formula; system; method; remark; isotropic 69Ga hyperfine parameter at the most spin-polarized atom in charge state 0 [MHz]
V_As centre in the near-interface region of Al2O3 on cation-terminated In0.5Ga0.5As(001); 4.9 Å deep in In0.5Ga0.5As, measured from interface 1 (upper cation-terminated (001) face of In0.5Ga0.5As against Al2O3), 2 Ga + 2 In neighbours; DFT-HSE06; "one site in one model; this method missed its lab check"; 1868.6
an N vacancy with added 2 H near the interface of pseudomorphic Al0.25Ga0.75N on GaN(0001); 1.0 Å into the Al0.25Ga0.75N from interface 1, the Ga face, (0001), of GaN against Al0.25Ga0.75N; DFT-HSE06; "one site in one model; this method missed its lab check"; 1051.0